First-principles data

GaN (0001) slab carrying 0.75 F per top Ga, etch step *GaF + *N + HF(g) + H2O(g) → *GaF-F + *N-H + H2O(g), where F is shared with Ga (HF splitting its H-F bond over GaF and N, with H2O as the proton's relay), site with one N atom initially bonded to four Ga atoms (1.95, 1.97, 1.98, 1.99 Å), 1.05 nm² surface cell | r²SCAN+rVV10 (remark: other bonds change too; the polar slab has an unscreened field) | zero-point correction to the co-adsorption energy of both molecules before reaction 0.22 eV
amorphous Si3N4 surface terminated with 4.3 NH2 and 4.3 NH per nm², etch step (*N)2(*NH)Si(NH2) + HF(g) + H2O(g) → (*N)2(*NH)SiF + H2O(g) + NH3(g) (HF replacing NH2, with H2O as the proton's relay), four-coordinate Si site, Si-N = 1.71/1.71/1.81/1.85 Å in the initial state, 1.71 Å bond dissociates, 1.16 nm² periodic cell | r²SCAN+rVV10 (remark: one patch of a glass that a learned potential made; one site of one small amorphous model; the surface is metastable, as it has a lower form) | zero-point energy correction to the co-adsorption energy of the two reactant molecules 0.19 eV
hydroxylated α-cristobalite SiO2(101) surface with a single-silanol density of 4.9 OH/nm², etch step (*CH2)2(*O)SiF + HF(g) + NH3(g) → (*CH2)(*O)SiF2 + *CH3 + NH3(g) (HF breaking the Si-C back bond, with NH3 as the proton's relay; CH2 in place of two of the site's O neighbours), surface unit cell of 1.63 nm² | r²SCAN+rVV10 (remark: a proton is already shared or passed in the adsorbed state) | zero-point correction to the co-adsorption energy of both molecules before reaction 0.22 eV
β-Ga2O3(010) covered by 2.9 terminal F and 8.7 bridging F atoms per nm², etch step *GaF3 + *O + HF(g) + H2O(g) → *GaF3-F + *O-H + H2O(g) (HF splitting its H-F bond over GaF3 and O, with H2O as the proton's relay), 1.37 nm² supercell | r²SCAN+rVV10 (remark: the surface is metastable, as it has a lower form) | zero-point energy correction to the co-adsorption energy of the two reactant molecules 0.18 eV | ZPE(separated products) − ZPE(separated reactants) 0.13 eV